Simulation summary

Ru(0001) (clean surface), (1-ethyl-1,4-cyclohexadiene)(ethylbenzene)ruthenium adsorbed on a full inhibitor layer of aniline (bound by aniline → C6H6N* + ½ H2; 1.9 per nm²), 1.57 nm² periodic slab model | r2SCAN+rVV10 | nearest-neighbor distance from the molecule's H to surface Ru 2.94 angstrom | h(Ru) of the precursor above the uppermost heavy atom of the unperturbed layer 3.3 angstrom | net Bader charge on the adsorbed molecule -0.03 e